IrAsTe (P213), (001) surface, 9.2 Å film by r2SCAN => calculated direct gap E_g,dir 0.472 eV
Ag₂SnTe₃ (Cmc2₁), (110) slab, 20.2 Å thick by HSE06 => calculated direct gap E_g,dir 1.012 eV
PbCdSTe (R3m) by HSE06@PBE => calculated direct gap E_g,dir 1.361 eV
BaAgI3 (C2/m), (001) surface, 5.1 Å film by r2SCAN => calculated direct gap E_g,dir 3.469 eV